Simulation summary

Within r2SCAN+rVV10, C₁₆H₁₄O₄ (Cc) is found to have an avg. Bader charge (C) of 0.23 e, an avg. Bader charge (H) of 0.07 e and an avg. Bader charge (O) of -1.18 e.